Task: estimate the HSE06 on r²SCAN geometries result for an In atom (bonded to 5 O at 2.07 to 2.26 Å) in reduced-density amorphous InGaZnO4 (ρ = 5.24 g cm⁻³) (defect-free, quenched sample 5) (remark: such values missed their lab check, which had only other elements; a learned potential made the glass).
Answer: ¹¹⁵In NQCC (C_Q) 215 MHz